Crystal, Symmetry, Functional, Density of states within about 0.2 eV of the Fermi level [states/eV per atom], Mean Fermi velocity [10⁵ m/s]
tungsten monocarbide (WC), P63mc, SCAN, 0.239, 3.535